crystal; space group; method; remark; formation energy [eV per atom]
ZrHfO4; P-42_1m, No. 113; HSE; doubtful: it includes the strain energy of another functional's geometry; -3.58
CaPbTeBr2; P2/m; DFT-LDA; doubtful: it includes the strain energy of another functional's geometry; -1.44
Bi2GaAu3; I4/mmm, No. 139; OFR2; -; 0.00
ZrRuIrAl; F-43m; RPA@r²SCAN; -; -0.93
MoTiCSi; Pmm2, No. 25; r²SCAN; -; -0.23
Au2SiSe3; Cc, No. 9; DFT-LDA; -; -0.12
AgPdY2; Fm-3m, No. 225; HSE; -; -0.67
BiCaKI6; P312, No. 149; GGA-PBEsol; -; -1.27
SiC2P4; Pn-3m, No. 224; GGA-PBEsol; -; 1.57
VLiCsKTe4; I-4, No. 82; DFT-LDA; -; -0.63
KLaZr2O6; Imm2; GGA-PBEsol; -; -3.30
Zn3Sr2; Immm, No. 71; MACE-MPA-0 (machine-learned potential); -; -0.21